| formula | symmetry | case | theory | remark | σp (direct multiphonon, 300 K, q = 0) [cm²] |
|---|---|---|---|---|---|
| 4H-SiC | #186 | Sc_Si–As_Si complex, Si_h–Si_k site pair, M(q = +1) = 1 μ_B, M(q = 0) = 0 μ_B | DD-r2SCAN + one-dimensional multiphonon theory with HSE06 coupling | such values missed their lab check badly, and real capture can be far faster | 2.3e-14 |